DFT results

Formula  Symmetry  System  Method  Remark  Result
Li3CoO4  Cmmm  -  SevenNet-l3i5 (machine-learned potential)  not the ground state  G_VRH 26.01 GPa; E_Hill 70.30 GPa; isotropic Poisson ratio (VRH) 0.351; longitudinal wave velocity of the polycrystalline aggregate 5.629 km s⁻¹; isotropic aggregate VS 2.695 km s⁻¹; elastic Debye temperature θD 445.1 K
epsilon1-Cu3Ge  Pmmn  +1.5% biaxial strain in the (001) plane  PBEsol+D3(BJ)  -  electronic density of states near the Fermi level (within about 0.2 eV) 0.256 states/eV per atom
Ta₂W₄Ti  R3̄m, no. 166  -  optB86b-vdW  doubtful: it includes the strain energy of another functional's geometry  E_f -0.05 eV per atom
LaCO₃F  P6̄2m, no. 189  -  HISS+SOC  -  calculated band gap 7.84 eV